Compound  System  Theory  Remark  Net s spin on the atom (in its PAW sphere) [electrons]  Net p spin on the atom (in its PAW sphere) [electrons]  Net d spin on the atom (in its PAW sphere) [electrons]
amorphous In-Ga-Zn oxide (In:Ga:Zn = 1:3:2)  Zn atom (neighbours O at 1.90, 1.94, 2.00 and 2.03 Å; nearest metal Ga at 2.87 Å; 4.66 Å from the defect) at an O vacancy (charge +1; the missing O was bonded to 3 Ga; nearest metals Ga at 1.7 Å, Ga at 1.8 Å, Ga at 1.9 Å, Zn at 3.5 Å and Zn at 3.5 Å)  r2SCAN  a learned potential made the glass; this form is never the stable one in HSE06  0.004  0.003  0.002